Formula; Symmetry; System; Method; Remark; Result
3R-moly disulfide; R3m; Be_Mo, chemical potentials referenced to the elemental phases; HSE06 hybrid DFT; "a lower state may be missing; a hybrid suits this metal reservoir poorly; not checked against measurements"; "formation energy with Fermi level in mid gap 4.74 eV; most stable charge with Fermi level in mid gap -1 e; formation energy with Fermi level at valence band top (charge -1) 5.39 eV; formation energy with Fermi level at valence band top (charge -2) 6.13 eV"
cubic ordered Mg0.25Zn0.75Se; P-43m; Mo_Zn, atomically ordered alloy, each species in equilibrium with its pure elemental phase; r2SCAN with HSE06 band edges; not checked against measurements; "formation energy with Fermi level in mid gap 2.95 eV; most stable charge with Fermi level in mid gap 1 e"